First-principles data

2H-BaMnO3 [P63/mmc]
functional: r2SCAN+U
electron DOS effective mass: 1.6 m_0
Nc at 300 K: 5e+19 cm^-3
energy distance to the next-lowest conduction band with the same spin orientation: 0.11 eV
valence-band hole effective mass: 3.4 m_0
hole density-of-states effective mass: 3.5 m_0
hole effective density of states (Nv) at 300 K: 1.6e+20 cm^-3

rhombohedral Ba4N2BrCl [R-3m]
functional: r2SCAN+rVV10
electron DOS effective mass: 1.3 m_0
Nc at 300 K: 3.9e+19 cm^-3
energy separation between the two lowest conduction bands: 0.33 eV
valence-band hole effective mass: 2.1 m_0
hole density-of-states effective mass: 5.1 m_0
hole effective density of states (Nv) at 300 K: 2.9e+20 cm^-3

tetragonal ZnIn2CrF6 [I4/mmm]
functional: r2SCAN+U
electron DOS effective mass: 0.53 m_0
Nc at 300 K: 9.6e+18 cm^-3
energy distance to the next-lowest conduction band with the same spin orientation: 0.77 eV
spin splitting between the conduction band edges: 0.09 eV
valence-band hole effective mass: 3.1 m_0
hole density-of-states effective mass: 2.3 m_0

trigonal ScInMo2O8 [P-3m1]
functional: r2SCAN+U
electron DOS effective mass: 4.0 m_0
Nc at 300 K: 2e+20 cm^-3
energy separation between the two lowest conduction bands: 0.00 eV
valence-band hole effective mass: 3.0 m_0
hole density-of-states effective mass: 3.7 m_0
hole effective density of states (Nv) at 300 K: 1.8e+20 cm^-3

NiTiO3 [P1]
functional: r2SCAN+U
electron DOS effective mass: 9.8 m_0
Nc at 300 K: 7.7e+20 cm^-3
energy distance to the next-lowest conduction band with the same spin orientation: 0.07 eV
spin splitting between the conduction band edges: 0.01 eV
valence-band hole effective mass: 6.8 m_0
hole density-of-states effective mass: 4.9 m_0

rhombohedral Rb3Y3NbS8 [R-3m]
functional: r2SCAN+rVV10
electron DOS effective mass: 2.5 m_0
Nc at 300 K: 1e+20 cm^-3
energy distance to the next-lowest conduction band with the same spin orientation: 0.01 eV
valence-band hole effective mass: 5.6 m_0
hole density-of-states effective mass: 5.8 m_0
hole effective density of states (Nv) at 300 K: 3.5e+20 cm^-3

K3Zn2FeF9 [C2/m]
functional: r2SCAN+U
electron DOS effective mass: 0.49 m_0
Nc at 300 K: 8.7e+18 cm^-3
energy distance to the next-lowest conduction band with the same spin orientation: 0.60 eV
hole density-of-states effective mass: 25 m_0
hole effective density of states (Nv) at 300 K: 3.2e+21 cm^-3
energy separation to the next valence band of the same spin: 1.48 eV

rhombohedral MgCr2HfS6 [R3]
functional: DFT-r2SCAN
electron DOS effective mass: 1.9 m_0
Nc at 300 K: 6.6e+19 cm^-3
energy distance to the next-lowest conduction band with the same spin orientation: 0.35 eV
spin splitting between the conduction band edges: 0.70 eV
valence-band hole effective mass: 2.7 m_0
hole density-of-states effective mass: 1.7 m_0